First-principles data

compound  case  method  remark  energy of the transition state relative to the gas-phase reactant [eV]
SiH2I2* dissociation to SiHI2* and H* on N(CH3)2-precovered (3.7 nm⁻²), Si-terminated C54-TiSi2(111)  slab cell with a surface area of 1.36 nm²  optB88-vdW//rev-vdW-DF2  the same calculation in rev-vdW-DF2 missed its lab check on clean surfaces' barriers  0.43